DFT results

Compound	Space group	System	Functional	Remark	Result
HgCd3Sb3As2P3	P21	temperature: 300	Boltzmann equation in r2SCAN	-	mean width of the phonons, as a share of their frequency, at 300 K by the Boltzmann equation in r2SCAN 2.13 %; share of the lattice thermal conductivity that is tunnelling between modes at 300 K by the Boltzmann equation in r2SCAN 8.74 %
Tl3ZrSnSe4I	P21	temperature: 300	Boltzmann equation in r2SCAN+rVV10	-	mean width of the phonons, as a share of their frequency, at 300 K by the Boltzmann equation in r2SCAN 9.61 %
CsB2AsO6	Pna21	temperature: 300	Boltzmann equation in r2SCAN	-	mean width of the phonons, as a share of their frequency, at 300 K by the Boltzmann equation in r2SCAN 10.19 %
Mg6HfV2O10	P21/m	temperature: 300	Boltzmann equation in r2SCAN	-	mean width of the phonons, as a share of their frequency, at 300 K by the Boltzmann equation in r2SCAN 0.97 %; share of the lattice thermal conductivity that is tunnelling between modes at 300 K by the Boltzmann equation in r2SCAN 11.03 %
Si2O(BO3)2	Cm	temperature: 300	Boltzmann equation in r2SCAN	-	mean width of the phonons, as a share of their frequency, at 300 K by the Boltzmann equation in r2SCAN 19.85 %
In4C6Te5	P3m1	temperature: 300	Boltzmann equation in r2SCAN+rVV10	-	mean width of the phonons, as a share of their frequency, at 300 K by the Boltzmann equation in r2SCAN 1.95 %; share of the lattice thermal conductivity that is tunnelling between modes at 300 K by the Boltzmann equation in r2SCAN 1.62 %
Rb4Mg3Hg3Te8	P-1	-	Boltzmann equation in r2SCAN+rVV10	-	mean width of the phonons, as a share of their frequency, at 300 K by the Boltzmann equation in r2SCAN 20.42 %
Tl3SbS3	R3m	temperature: 300	Boltzmann equation in r2SCAN+rVV10	-	mean width of the phonons, as a share of their frequency, at 300 K by the Boltzmann equation in r2SCAN 8.60 %
rhenium tetrafluoride	I4/mmm	temperature: 300	Boltzmann equation in r2SCAN+rVV10	-	mean width of the phonons, as a share of their frequency, at 300 K by the Boltzmann equation in r2SCAN 2.46 %; share of the lattice thermal conductivity that is tunnelling between modes at 300 K by the Boltzmann equation in r2SCAN 4.35 %
Ag2CuAsSe4	I-42m	temperature: 300	Boltzmann equation in r2SCAN	-	mean width of the phonons, as a share of their frequency, at 300 K by the Boltzmann equation in r2SCAN 9.80 %
KNa2P9	P1	temperature: 300	Boltzmann equation in r2SCAN	-	mean width of the phonons, as a share of their frequency, at 300 K by the Boltzmann equation in r2SCAN 15.50 %
Tl2BaSnTe4	Pnma	-	Boltzmann equation in r2SCAN+rVV10	-	mean width of the phonons, as a share of their frequency, at 300 K by the Boltzmann equation in r2SCAN 27.18 %
CsScO2	Pbca	temperature: 300	Boltzmann equation in r2SCAN+rVV10	-	mean width of the phonons, as a share of their frequency, at 300 K by the Boltzmann equation in r2SCAN 16.20 %
CrGeS3	R-3	temperature: 300	Boltzmann equation in r2SCAN+rVV10	-	mean width of the phonons, as a share of their frequency, at 300 K by the Boltzmann equation in r2SCAN 0.53 %; share of the lattice thermal conductivity that is tunnelling between modes at 300 K by the Boltzmann equation in r2SCAN 0.50 %
KCaCrO4F	P21/c	temperature: 300	Boltzmann equation in r2SCAN	-	mean width of the phonons, as a share of their frequency, at 300 K by the Boltzmann equation in r2SCAN 10.94 %
MnGe3O8	Immm	temperature: 300	Boltzmann equation in r2SCAN	-	mean width of the phonons, as a share of their frequency, at 300 K by the Boltzmann equation in r2SCAN 0.82 %; share of the lattice thermal conductivity that is tunnelling between modes at 300 K by the Boltzmann equation in r2SCAN 1.49 %
KLi4Mg2Bi2Sb	R3m	temperature: 300	Boltzmann equation in r2SCAN+rVV10	relaxed again to a volume 9% larger than its try's	mean width of the phonons, as a share of their frequency, at 300 K by the Boltzmann equation in r2SCAN 11.05 %
Ca2CdBi2	Pm	temperature: 300	Boltzmann equation in r2SCAN	-	mean width of the phonons, as a share of their frequency, at 300 K by the Boltzmann equation in r2SCAN 3.85 %; share of the lattice thermal conductivity that is tunnelling between modes at 300 K by the Boltzmann equation in r2SCAN 36.78 %
TiTaRu4AlSi	P4/mmm	temperature: 300	Boltzmann equation in r2SCAN	-	mean width of the phonons, as a share of their frequency, at 300 K by the Boltzmann equation in r2SCAN 0.40 %; share of the lattice thermal conductivity that is tunnelling between modes at 300 K by the Boltzmann equation in r2SCAN 0.71 %
MoGe2	P6222	temperature: 300	Boltzmann equation in r2SCAN	-	mean width of the phonons, as a share of their frequency, at 300 K by the Boltzmann equation in r2SCAN 0.91 %; share of the lattice thermal conductivity that is tunnelling between modes at 300 K by the Boltzmann equation in r2SCAN 4.80 %
cesium metaphosphate	P-421c	temperature: 300	Boltzmann equation in r2SCAN	-	mean width of the phonons, as a share of their frequency, at 300 K by the Boltzmann equation in r2SCAN 8.90 %
Na6Ni3Si34	R-3m	temperature: 300	Boltzmann equation in r2SCAN	-	mean width of the phonons, as a share of their frequency, at 300 K by the Boltzmann equation in r2SCAN 1.12 %; share of the lattice thermal conductivity that is tunnelling between modes at 300 K by the Boltzmann equation in r2SCAN 7.52 %
KMgCrO4F	Pna21	temperature: 300	Boltzmann equation in r2SCAN	-	mean width of the phonons, as a share of their frequency, at 300 K by the Boltzmann equation in r2SCAN 4.56 %; share of the lattice thermal conductivity that is tunnelling between modes at 300 K by the Boltzmann equation in r2SCAN 58.63 %
GdSiBO5	P21/c	temperature: 300	Boltzmann equation in r2SCAN	-	mean width of the phonons, as a share of their frequency, at 300 K by the Boltzmann equation in r2SCAN 1.19 %; share of the lattice thermal conductivity that is tunnelling between modes at 300 K by the Boltzmann equation in r2SCAN 4.65 %
MgCoCrS4	Imma	temperature: 300	Boltzmann equation in r2SCAN	-	mean width of the phonons, as a share of their frequency, at 300 K by the Boltzmann equation in r2SCAN 0.46 %; share of the lattice thermal conductivity that is tunnelling between modes at 300 K by the Boltzmann equation in r2SCAN 1.16 %
KNa8V3O3S9	P21	temperature: 300	Boltzmann equation in r2SCAN	-	mean width of the phonons, as a share of their frequency, at 300 K by the Boltzmann equation in r2SCAN 7.45 %; share of the lattice thermal conductivity that is tunnelling between modes at 300 K by the Boltzmann equation in r2SCAN 40.27 %
hexagonal nickel(II) sulfide	-	temperature: 300	Boltzmann equation in r2SCAN	-	mean width of the phonons, as a share of their frequency, at 300 K by the Boltzmann equation in r2SCAN 2.85 %; share of the lattice thermal conductivity that is tunnelling between modes at 300 K by the Boltzmann equation in r2SCAN 2.39 %
CsAgCdTeSe	Pnma	temperature: 300	Boltzmann equation in r2SCAN+rVV10	-	mean width of the phonons, as a share of their frequency, at 300 K by the Boltzmann equation in r2SCAN 8.36 %
Sr2Se7O16	P1	temperature: 300	Boltzmann equation in r2SCAN	-	mean width of the phonons, as a share of their frequency, at 300 K by the Boltzmann equation in r2SCAN 8.72 %
CaTiV2O8	P21/m	temperature: 300	Boltzmann equation in r2SCAN	-	mean width of the phonons, as a share of their frequency, at 300 K by the Boltzmann equation in r2SCAN 9.26 %
MgBeMn2Ga3AlMo3O16	P3m1	temperature: 300	Boltzmann equation in r2SCAN	-	mean width of the phonons, as a share of their frequency, at 300 K by the Boltzmann equation in r2SCAN 1.37 %; share of the lattice thermal conductivity that is tunnelling between modes at 300 K by the Boltzmann equation in r2SCAN 4.26 %
potassium calcium iodide	R3c	temperature: 300	Boltzmann equation in r2SCAN	-	mean width of the phonons, as a share of their frequency, at 300 K by the Boltzmann equation in r2SCAN 8.80 %